Simulation summary

With r²SCAN, we obtain for CaIn3Zn in I4mm a phonon-limited resistivity at 300 K of 12.8 μΩ cm.

With LDA, we obtain for tetragonal ordered PdIn0.5Al0.5 in P4/mmm, no. 123 a formation energy of -0.74 eV per atom.